Simulation summary

Rh6B2P (C2/m)
functional: DFT (r2SCAN)
spectral reflectance R(λ) at 450 nm: 44 %
spectral reflectance R(λ) at 550 nm: 55 %
spectral reflectance R(λ) at 633 nm: 60 %
spectral reflectance R(λ) at 650 nm: 61 %

Co2NiGe (I4/mmm)
functional: DFT (r2SCAN)
spectral reflectance R(λ) at 450 nm: 57 %
spectral reflectance R(λ) at 550 nm: 58 %
spectral reflectance R(λ) at 633 nm: 60 %
spectral reflectance R(λ) at 650 nm: 59 %

Rh7In (Fm-3m)
functional: DFT (r2SCAN)
spectral reflectance R(λ) at 450 nm: 69 %
spectral reflectance R(λ) at 550 nm: 77 %
spectral reflectance R(λ) at 633 nm: 82 %
spectral reflectance R(λ) at 650 nm: 82 %

CaIrPtSi2 (I-4m2)
functional: DFT (r2SCAN)
spectral reflectance R(λ) at 450 nm: 37 %
spectral reflectance R(λ) at 550 nm: 51 %
spectral reflectance R(λ) at 633 nm: 57 %
spectral reflectance R(λ) at 650 nm: 57 %

HfTa4Nb (P-3m1)
functional: DFT (r2SCAN)
spectral reflectance R(λ) at 450 nm: 39 %
spectral reflectance R(λ) at 550 nm: 35 %
spectral reflectance R(λ) at 633 nm: 67 %
spectral reflectance R(λ) at 650 nm: 72 %

Ca4Ni (Pm-3m)
functional: DFT (r2SCAN)
spectral reflectance R(λ) at 450 nm: 63 %
spectral reflectance R(λ) at 550 nm: 67 %
spectral reflectance R(λ) at 633 nm: 64 %
spectral reflectance R(λ) at 650 nm: 66 %

Zr6AgIn5 (Cmmm)
functional: DFT (r2SCAN)
spectral reflectance R(λ) at 450 nm: 45 %
spectral reflectance R(λ) at 550 nm: 44 %
spectral reflectance R(λ) at 633 nm: 46 %
spectral reflectance R(λ) at 650 nm: 47 %

La3Pd4Zn7 (C2/m)
functional: DFT (r2SCAN)
spectral reflectance R(λ) at 450 nm: 50 %
spectral reflectance R(λ) at 550 nm: 60 %
spectral reflectance R(λ) at 633 nm: 65 %
spectral reflectance R(λ) at 650 nm: 65 %